DFT results

According to r2SCAN+rVV10, the reaction SiH4(g) + Cl* → H* + SiH3Cl(g) (exchange with a surface group; the two bonds swap partners) at a surface Ge atom on Cl-covered Ge(111) (1.25 nm² simulation cell) has a length of the new H-Ge bond in the product of 1.53 Å.